Computed values

## clean TiN(100) surface, one impact of a neutral 35 eV Ar atom, along the surface normal, aimed 0.1 Å off the outermost atom (N), line of flight 0.10 Å from N at the top and 0.10 Å from Ti 2.2 Å down from the top, substrate at 0 K, depths positive below the host's highest atom, negative above
r2SCAN molecular dynamics results
remark: one trajectory, not a mean
distance from the projectile to its nearest atom (at 37.2 fs): 1.50 Å
distance from the projectile to its nearest atom (at 63.5 fs): 2.37 Å
distance from the projectile to its nearest atom (at 100.1 fs): 2.26 Å
distance from the projectile to its nearest atom (at 113.6 fs): 2.35 Å
distance from the projectile to its nearest atom (at 124.9 fs): 3.04 Å
distance from the projectile to its nearest atom (at 146.8 fs): 4.34 Å

## pristine monoclinic HfO2(-111), one impact of a neutral 5 eV H atom, incidence: normal, impact parameters: 0.80 Å (O, 1.2 Å deep) and 1.59 Å (Hf, 1.2 Å deep), slab temperature: 0 K, depth origin: topmost host atom, positive downward
r2SCAN molecular dynamics results
remark: one trajectory, not a mean
distance from the projectile to its nearest atom (at 0.3 fs): 3.15 Å
distance from the projectile to its nearest atom (at 2.3 fs): 2.76 Å
distance from the projectile to its nearest atom (at 4.3 fs): 2.22 Å
distance from the projectile to its nearest atom (at 6.3 fs): 1.65 Å
distance from the projectile to its nearest atom (at 8.5 fs): 1.16 Å
distance from the projectile to its nearest atom (at 11.7 fs): 0.92 Å

## amorphous SiO2 with 4.1 nm⁻² Si-CH3, one impact of a neutral 15 eV Ar atom, normal incidence (θ = 0°), target point 0.1 Å from the highest Si atom, passing 1.28 Å from H 1.7 Å above the top and 1.40 Å from C 0.8 Å above the top, slab held at 0 K, depth below the uppermost host atom (negative values above it)
r2SCAN molecular dynamics results
remark: one trajectory, not a mean; a learned potential made the glass
distance from the projectile to its nearest atom (at 1.3 fs): 3.00 Å
distance from the projectile to its nearest atom (at 8.8 fs): 2.45 Å
distance from the projectile to its nearest atom (at 16.3 fs): 2.02 Å
distance from the projectile to its nearest atom (at 23.8 fs): 1.98 Å
distance from the projectile to its nearest atom (at 32.8 fs): 2.12 Å
distance from the projectile to its nearest atom (at 44.8 fs): 1.80 Å

## Si(100)-(2×1) with Cl-saturated dimers (1 Cl on each dimer Si), one impact of a neutral 50 eV Xe atom, normal incidence, aimed 0.1 Å from the highest Si atom, on a line passing 0.75 Å from an Cl 1.9 Å above the top and 0.10 Å from an Si at the top, slab at 0 K, depths below the host's highest atom, negative above it
r2SCAN molecular dynamics results
remark: one trajectory, not a mean
distance from the projectile to its nearest atom (at 1.3 fs): 4.02 Å
distance from the projectile to its nearest atom (at 8.9 fs): 3.38 Å
distance from the projectile to its nearest atom (at 16.5 fs): 2.76 Å
distance from the projectile to its nearest atom (at 24.2 fs): 2.20 Å
distance from the projectile to its nearest atom (at 32.7 fs): 1.90 Å
distance from the projectile to its nearest atom (at 43.6 fs): 2.36 Å

## Cl/W(110) with 7.1 Cl per nm² added to the bare surface, one impact of a neutral 25 eV Ar atom, normal incidence, impact parameter 1.48 Å to Cl (1.9 Å above the top) and 0.57 Å to W (at the top), slab at 0 K, depths below the host's highest atom, negative above it
r2SCAN molecular dynamics results
remark: one trajectory, not a mean
distance from the projectile to its nearest atom (at 1.2 fs): 3.68 Å
distance from the projectile to its nearest atom (at 7.1 fs): 3.09 Å
distance from the projectile to its nearest atom (at 13 fs): 2.55 Å
distance from the projectile to its nearest atom (at 19.2 fs): 2.10 Å
distance from the projectile to its nearest atom (at 26 fs): 1.93 Å
distance from the projectile to its nearest atom (at 34.1 fs): 2.19 Å

## rearranged form of bare β-Si3N4(0001), one impact of a neutral 50 eV Ar atom, incident along the normal, aimed at a point 0.1 Å from the highest atom, which is N, on a line that passes 0.10 Å from N at the top and 1.47 Å from Si 0.6 Å below the top, slab at 0 K, depths below the host's highest atom, negative above it
r2SCAN molecular dynamics results
remark: one trajectory, not a mean
distance from the projectile to its nearest atom (at 0.8 fs): 3.37 Å
distance from the projectile to its nearest atom (at 5 fs): 2.72 Å
distance from the projectile to its nearest atom (at 9.2 fs): 2.09 Å
distance from the projectile to its nearest atom (at 13.5 fs): 1.56 Å
distance from the projectile to its nearest atom (at 19.1 fs): 1.27 Å
distance from the projectile to its nearest atom (at 27.4 fs): 1.93 Å

## bare amorphous Al2O3, one impact of a neutral 25 eV Ar atom, incident along the normal, aimed at a point 0.1 Å from the highest atom, which is O, on a line that passes 0.10 Å from O at the top and 1.49 Å from Al 0.5 Å below the top, slab at 0 K, depths below the host's highest atom, negative above it
r2SCAN molecular dynamics results
remark: one trajectory, not a mean; a learned potential made the glass
distance from the projectile to its nearest atom (at 62.6 fs): 2.59 Å
distance from the projectile to its nearest atom (at 103.8 fs): 2.75 Å
distance from the projectile to its nearest atom (at 146.3 fs): 2.95 Å
distance from the projectile to its nearest atom (at 186.8 fs): 2.97 Å
distance from the projectile to its nearest atom (at 261.4 fs): 2.98 Å
distance from the projectile to its nearest atom (at 297.4 fs): 3.48 Å